DFT results

NbW2 (P-3m1), (10-10) surface, 3.9 Å film by DFT (PBEsol) -> E_surf 3.58 J m⁻²